Calculated properties

crystal, symmetry, system, functional, remark, result
fcc Cu bicrystal with substitutional Se at its Σ5 (210)[001] symmetric tilt boundary, -, "0 K tensile test normal to the grain boundary with no lateral cell relaxation, one Se atom for every 0.14 nm² of boundary, 30-site bicrystal model measuring 3.6 Å in its narrowest direction with a boundary every 12 Å", RPBE, "not checked against measurements; a rearranged structure's, as it gave way in part first, so it may depend much on the loading steps; less sure, as a step didn't converge; usually a few % past an instability", ideal tensile strength (the highest normal stress) 6.2 GPa
interstitial N at the Σ5 (310)[001] symmetric tilt grain boundary in bcc Mo, -, "0 K tensile test normal to the grain boundary with no lateral cell relaxation, one N atom for every 0.31 nm² of boundary, 52-site bicrystal model measuring 5.2 Å in its narrowest direction with a boundary every 13 Å", RPBE, "not checked against measurements; a rearranged structure's, as it gave way in part first, so it may depend much on the loading steps; usually a few % past an instability", ideal tensile strength (the highest normal stress) 24.2 GPa
zinc oxide, P63mc, "wurtzite phase, tensile loading in the [0001] direction under 8 GPa constant confining pressure, remaining stresses relaxed, stress and strain measured from the hydrostatically compressed state", RPBE, not checked against measurements, ideal tensile strength (first peak of the true stress) 30.0 GPa; engineering tensile strain at the peak stress 18.9 %
ruthenium, P63/mmc, "ordered substitutional alloy with Li occupying 1/16 of the Ru sites, charge-neutral Ru15Li cell with P-6m2 symmetry, under [0001] uniaxial tensile stress, remaining stresses zero", DFT-r2SCAN, "not checked against measurements; run without spin, though a magnetic state lies lower at the highest stress; earlier instabilities weren't tested; the pure host has one before its peak", ideal tensile strength (first peak of the true stress) 31.1 GPa; engineering tensile strain at the peak stress 15 %; change in the ideal tensile strength from the pure host's -31.6 %
germanium, Fd-3m, "ordered substitutional alloy with As occupying 1/16 of the Ge sites, charge-neutral Ge15As cell with F-43m symmetry, under [111] uniaxial tensile stress, remaining stresses zero", HSE06 on r²SCAN geometries, "not checked against measurements; a rough estimate, from a coarse k-mesh; earlier instabilities weren't tested", ideal tensile strength (estimated at r2SCAN's peak strain) 12.9 GPa